Computed values

compound; system; method; remark; result
amorphous Al2O3 surface with an OH density of 7.2 nm⁻²; "MoO2Cl2 adsorbed on a full inhibitor layer of methanethiol (bound by MeSH + OH* → CH3S* + H2O; 4.5 per nm²), slab cell with a surface area of 1.11 nm²"; r2SCAN+rVV10; "one patch of a glass that a learned potential made; the slab has a lower form"; "d_min(O_molecule–H_surface) 1.64 Å; nearest-neighbour distance from the molecule's Mo to inhibitor S 2.57 Å; vertical position of the precursor's Mo atom relative to the topmost non-hydrogen atom of the unperturbed layer, positive above 0.0 Å; net QTAIM (Bader) charge of the adsorbed species -0.28 e"
amorphous Si3N4 with surface densities of 4.3 NH2 and 4.3 NH per nm²; "MoO2Cl2 adsorbed on a full inhibitor layer of benzenethiol (bound by PhSH + NH2* → C6H5S* + NH3; 3.4 per nm²), less one molecule per cell,, slab cell with a surface area of 1.16 nm²"; r2SCAN+rVV10; "one patch of a glass that a learned potential made; the slab has a lower form"; "d_min(O_molecule–H_surface) 1.87 Å; d_min(Mo_molecule–N_surface) 2.34 Å; vertical position of the precursor's Mo atom relative to the topmost non-hydrogen atom of the unperturbed layer, positive above -0.9 Å; net QTAIM (Bader) charge of the adsorbed species -0.19 e"